DFT results

Compound	Space group	Case	Method	Remark	Result
CaNiN	No. 131	-	DFT (PBEsol)	-	net spin moment 0.0 μB per atom
Li2SnV2O6	No. 62	double counting: following, bands: pbesol, kelvin: 600	PBEsol+DMFT at 600 K, paramagnetic	-	DMFT band gap in the paramagnetic phase 1.3 eV; max. long-lived local moment mz (DMFT, PM phase) 1.94 μB; largest DMFT instantaneous local moment m_inst along the spin quantisation axis 2.14 μB
Ba2NiTe3O12	No. 166	(11-23)-oriented surface	r2SCAN+U	may be polar	surface energy 0.9 J/m2
Cu4FeS4	I-42m	-	r2SCAN meta-GGA	-	calculated VBM–CBM gap 0.0 eV
Cd4AlPTe4	No. 4	-	r2SCAN+rVV10	-	ΔHf -0.5 eV per atom
Co2FeOsO6	No. 146	-	r2SCAN+U	-	volume per atom 10 Å3/atom
Na4Mg4Pb3	No. 12	-	r2SCAN meta-GGA	-	volumetric mass density 4.73 g cm⁻³; energy relative to the most stable decomposition products 26 meV/atom; cohesive energy Ec 1.99 eV per atom; density of states at the Fermi level 0.04 per eV per atom
W2O5I2	No. 12	-	r2SCANh	-	ΔHf -1.7 eV per atom
Sc2S3	No. 167	-	r2SCAN meta-GGA	-	volume per atom 21 Å3/atom
CaPbO3	No. 62	-	HSE06 hybrid DFT	-	calculated VBM–CBM gap 1.7 eV
Mn2AlSn3Si3	No. 139	-	r2SCAN meta-GGA	-	volume per atom 18 Å3/atom
CeMnFeB6	Pmmm	-	r2SCAN meta-GGA	-	volumetric mass density 6.38 g cm⁻³; energy relative to the most stable decomposition products 4 meV/atom; cohesive energy Ec 5.98 eV per atom; density of states at the Fermi level 0.26 per eV per atom
CoO2	No. 205	-	r2SCAN+U	-	shear modulus of elasticity 79 GPa; elastic modulus 204 GPa
Fe8Rh3Pd	No. 129	-	r2SCAN meta-GGA	-	bulk modulus B 194 GPa
CuHfO3	No. 186	-	r2SCAN+U	-	shear modulus of elasticity 48 GPa; elastic modulus 132 GPa
MgTa2Mn	P4/nmm	-	r2SCAN meta-GGA	-	ΔHf 0.0 eV per atom
CaMg2Te3	No. 62	-	r2SCAN meta-GGA	-	net spin moment 0.0 μB per atom
CaY4Zn5	No. 123	-	r2SCAN meta-GGA	-	volume per atom 23 Å3/atom
GeBO2	C2	-	r2SCAN meta-GGA	-	ΔHf -1.8 eV per atom
P2O5	No. 12	-	r2SCAN+rVV10	-	net spin moment 0.0 μB per atom
MnCu2	No. 139	-	OFR2	-	volume per atom 12 Å3/atom
AlWO4	I41md	-	r2SCAN meta-GGA	-	ΔHf -2.6 eV per atom
AuAl5Si4	P3	-	r2SCAN meta-GGA	-	ΔHf 0.0 eV per atom
Lu2MoO5	C2/m	-	r2SCAN meta-GGA	-	net spin moment 0.0 μB per atom